Simulation summary

formula	system	method	remark	result
Ta(CH3)3Cl2 on the Al-terminated (110) surface of Al3Ta precovered with 7.2 Cl/nm²	1.4 nm² cell	RPBE//rev-vdW-DF2	the same calculation in rev-vdW-DF2 missed its lab check on clean surfaces; the surface itself rearranges; the layer rearranges into a lower form than its reference; the layer has a lower arrangement that the search missed; may include a further rebuilding of the surface	adsorption energy (negative if bound) 0.23 eV; change in adsorption energy from the clean surface (positive if weaker) 0.04 eV
BAs:Zn (F-43m, [Zn] = 2.3×10²¹ cm⁻³, 6.25% of the B sublattice)	periodic array of neutral dopants, at the undoped r2SCAN lattice, no spin-orbit coupling	TASK on r2SCAN geometries	the same calculation in HSE06 missed its lab check	calculated change in the band gap on doping (between the host-like band edges) -0.227 eV
β-phase Si3N4(0001) carrying 6.0 NH2 and 6.0 NH per nm², subsequently modified by 0.7 added HCl per nm²	recoil ejection of Si(NH3) from the surface, kick along the outward normal to the group Si(NH3) as a whole, which has 3 Si-N bonds to the surface and whose Si lies 2.70 Å below the highest atom, 1.50 nm² cell at 0 K, one trajectory after a recoil of 33.18 eV, the departing fragment being the kicked atoms with any ligands that hung on them, less any that have broken away	r2SCAN molecular dynamics	-	kinetic energy of the departing fragment along the normal (at 4.5 fs) 30.62 eV; kinetic energy of the departing fragment along the normal (at 9 fs) 26.04 eV; kinetic energy of the departing fragment along the normal (at 14.26 fs) 21.31 eV; kinetic energy of the departing fragment along the normal (at 19.35 fs) 18.41 eV; kinetic energy of the departing fragment along the normal (at 25.39 fs) 16.39 eV; kinetic energy of the departing fragment along the normal (at 31.32 fs) 14.55 eV
a-InZnO (In:Zn = 2:1)	O atom (neighbours Zn at 1.88 Å (which has 5 O), Zn at 1.90 Å (4 O), In at 2.05 Å (5 O)), defect-free, quenched sample 8	r²SCAN	not checked against measurements; a learned potential made the glass	initial-state O 1s binding-energy shift (relative to its element's mean in the defect-free film) -0.75 eV
surface formed by adsorbing HCl on bare rutile GeO2(110) at an areal density of 2.8 nm⁻²	removal of one surface atom as H2O(g), 1.07 nm² cell	rev-vdW-DF2//r2SCAN+rVV10	not checked against measurements; an upper bound; sensitive to the slab's thickness	removal energy (at the easiest site found, with any ligands taken from the surface) 2.98 eV
monoclinic ZrO2	Nb_{Zr}-H_{i}, charge +1, spin 1/2, about C1 symmetry, nucleus: Zr with 7 O at 2.05 to 2.28 Å, 3.43 Å from the atom with the most spin	DD-PBE0 on HSE06 geometries	hardly checked against measurements for such a metal; the isotropic part lacks core polarization	axial ⁹¹Zr hyperfine coupling b (A∥ = a + 2b) -0.38 MHz
Al vacancy near the SiO2/polar-Al0.25Ga0.75N interfaces	1.4 Å into the Al0.25Ga0.75N from interface 2, the N face, (000-1), of Al0.25Ga0.75N against SiO2, at a site bonded to 4 N	HSE06	one site in one model; the defect moves or rebonds away from this site; includes a wider rearrangement of the stack; not converged with the cell's size; this method missed its lab check; includes rebonding	vertical level above valence band of Al0.25Ga0.75N (charge +3 to +2) 2.33 eV; relaxation energy after the vertical transition (charge +3 to +2) 1.18 eV; mass-weighted displacement ΔQ between the charge states (+3/+2) 27.2 amu^½ Å
a-InGaO (In:Ga = 2:1)	In atom (neighbours O at 2.03, 2.04, 2.11, 2.16 and 2.19 Å; nearest metal In at 3.13 Å), defect-free, quenched sample 4	r2SCAN ΔSCF	not checked against measurements; a learned potential made the glass	core-level In 3d binding-energy shift (relative to its element's mean in the defect-free film) -0.43 eV